{"formula": "Se3 Sn1 Sr2", "sg": "P3̄m1, trigonal", "xc": "DFT-PBEsol", "volume [A^3/atom]": 29.0}